Calculated properties

1. ZrMnFe(213) slab in Amm2: r2SCAN E_surf 2.11 J m-2
2. Zr8C2N3(110) slab in C2/m: r2SCAN E_surf 2.13 J m-2
3. Sr2Mg16In(0001) slab in R3m: r2SCAN E_surf 0.76 J m-2
4. CrFe2As6(011) slab in P2/m: r2SCAN E_surf 1.30 J m-2
5. Fe5Al6 in Immm, (001) surface: r²SCAN+rVV10 E_surf 2.07 J m-2
6. BeHgSi2Sb4(211) slab in I-4: r2SCAN E_surf 0.54 J m-2
7. Sr3Mg7Ga4(001) slab in Immm: r2SCAN E_surf 0.82 J m-2
8. Sr4IrO6 in R-3c, (13-41) surface: r2SCAN (remark: may be polar) E_surf 1.14 J m-2
9. ZnSnSb2(100) slab in I-42d: r²SCAN+rVV10 E_surf 0.69 J m-2
10. FeSiB in Cmcm, (151) surface: r2SCAN E_surf 0.97 J m-2
11. L12 PtCu3(221) slab: r2SCAN E_surf 1.82 J m-2
12. ScPtIn(10-11) slab in P-62m: r2SCAN E_surf 1.30 J m-2
13. Na2Sr2Ag15(10-11) slab in R-3m: r2SCAN E_surf 0.73 J m-2
14. HgBeSe2(102) slab in I-42d: r2SCAN E_surf 0.32 J m-2
15. LiNbO3-type MgTiO3 in R3c, (11-26) surface: r2SCAN (remark: may be polar) E_surf 1.71 J m-2
16. SrCa2UN4(001) slab in Fmm2: r2SCAN (remark: may be polar) E_surf 1.27 J m-2
17. NbMo3 in Immm, (001) surface: r2SCAN E_surf 2.92 J m-2
18. ErNiAl4 in Cmcm, (021) surface, no spin: r2SCAN E_surf 1.60 J m-2
19. BaCaZnP2(010) slab in Cmc2_1: r²SCAN+rVV10 E_surf 0.90 J m-2
20. CsIn5S8 in C2/m, (201) surface: r²SCAN+rVV10 E_surf 0.36 J m-2
21. Li7Cu2N3(11-20) slab in R-3m: r²SCAN+rVV10 E_surf 0.65 J m-2
22. murdochite-type Ni6MnO8 in Fm-3m, (100) surface: r²SCAN+U E_surf 1.18 J m-2
23. NaCaP in F-43m, (110) surface: r2SCAN E_surf 0.67 J m-2
24. Cu2MgSiS4 in I-42m, (001) surface: r²SCAN+rVV10 (remark: may be polar) E_surf 1.56 J m-2